HSE06 (relaxed in HSE06) gives the fluorine-on-oxygen substitutional defect in InGaZnO4 (amorphous, 270 K/ps cooling) (mean over sites) (remark: a learned potential made the glass; not checked against measurements; the sites that gave a value needn't be typical) a reaction energy of filling the O vacancy (negative if favourable) (from ½F2, charge 0 when empty and +1 when filled, Fermi level at the conduction band minimum) of -4.27 eV and a reaction energy of filling the O vacancy (negative if favourable) (from ½F2, charge +2 when empty and +1 when filled, Fermi level at the conduction band minimum) of -4.45 eV.

r²SCAN gives Cl on O's site in amorphous Ga-Zn oxide (Ga:Zn = 1:1) (at an O site originally bonded to Ga at 1.79 Å, Zn at 1.90 Å, Zn at 1.95 Å) (remark: a learned potential made the glass; not checked against measurements; one site in one model) a reaction energy of filling the O vacancy (negative if favourable) (from ½Cl2, charge 0 when empty and +1 when filled, Fermi level at the conduction band minimum) of -1.76 eV and a reaction energy of filling the O vacancy (negative if favourable) (from ½Cl2, charge +2 when empty and +1 when filled, Fermi level at the conduction band minimum) of -2.98 eV.

HSE06 gives substitutional Cl at the O site in a-InGaZnO with In:Ga:Zn = 1:4:1 (at an O site originally bonded to Zn at 1.96 Å, Zn at 1.98 Å, Ga at 2.02 Å, In at 2.17 Å) (remark: a learned potential made the glass; not checked against measurements; one site in one model) a reaction energy of filling the O vacancy (negative if favourable) (from ½Cl2, charge 0 when empty and +1 when filled, Fermi level at the conduction band minimum) of -1.35 eV and a reaction energy of filling the O vacancy (negative if favourable) (from ½Cl2, charge +2 when empty and +1 when filled, Fermi level at the conduction band minimum) of -1.70 eV.

HISS predicts that fluorine substituting for oxygen in amorphous In2O3 (at an O site originally bonded to In at 2.09 Å, In at 2.14 Å, In at 2.21 Å, In at 2.27 Å) (remark: a learned potential made the glass; not checked against measurements; one site in one model) has a reaction energy of filling the O vacancy (negative if favourable) (from ½F2, charge 0 when empty and +1 when filled, Fermi level at the conduction band minimum) of -4.90 eV and a reaction energy of filling the O vacancy (negative if favourable) (from ½F2, charge +2 when empty and +1 when filled, Fermi level at the conduction band minimum) of -4.93 eV.

r²SCAN predicts that N on O's site in amorphous In-Ga-Zn oxide (In:Ga:Zn = 1:1:4) (mean over sites) (remark: a learned potential made the glass; not checked against measurements, and a related check on crystals missed; the sites that gave a value needn't be typical) has a reaction energy of filling the O vacancy (negative if favourable) (from ½N2, charge 0 when empty and -1 when filled, Fermi level at the conduction band minimum) of 0.44 eV and a reaction energy of filling the O vacancy (negative if favourable) (from ½N2, charge +2 when empty and -1 when filled, Fermi level at the conduction band minimum) of 0.45 eV.